Simulation summary

With PBEsol, we obtain for the (100) face of HfSnO$_{4}$ in Cmmm, no. 65 (film thickness 6.8 Å) a calculated band gap of 1.82 eV.
Calculations on the (010) surface of SnSiO4 in Cmmm (6.5 Å film) with PBE0@PBE yield a calculated smallest direct gap of 3.950 eV.
Calculations on the (100) face of WMoSi$_{4}$ in C2/m, no. 12 (film thickness 3.9 Å) with SevenNet-0 (machine-learned potential) yield a surface energy of 1.55 J/m2.
With PET-OMAD-S (machine-learned potential), we obtain for the (010) face of GaAl$_{3}$PAs$_{3}$ in Cm, no. 8 (film thickness 6.0 Å) a surface energy of 0.83 J/m2.
With PBEsol, we obtain for the (100) face of Mg$_{5}$Se$_{2}$Te$_{3}$ in C2/m, no. 12 (film thickness 9.2 Å) (remark: doubtful: it includes the strain energy of another functional's geometry) a surface energy of 0.57 J/m2.
Calculations on CdHg3Te4 in P-43m with MACE-MPA-0 (machine-learned potential) yield an energy of mixing from CdTe and HgTe in the F-43m structure of 1.410 meV/atom.
Calculations on neutral antisite Sb on the Al sublattice (next to 1 As and 3 Sb) in Al$_{2}$AsSb in P3m1, no. 156 (36-atom simulation cell, with respect to the elemental phases) with SevenNet-l3i5 (machine-learned potential) yield a formation energy of 1.41 eV.
Calculations on the (110) surface of B2 CoAl in Pm-3m (12.0 Å film) with PET-OMat-S (machine-learned potential) yield a surface energy of 2.08 J/m2.